Computed values

| Crystal | Functional | Remark | Result |
|---|---|---|---|
| I4/mmm In(001) on P-1 HfZrO4(001) [baddeleyite (001)] | r²SCAN+rVV10 | this method failed a lab check: work of separation | work of separation 0.59 J m⁻² |
| CrN (100)/CuInTe2 (103) | r²SCAN+rVV10 | - | work of separation 0.94 J m⁻²; minimum interfacial distance 1.95 angstrom; interfacial dipole shift -0.87 eV |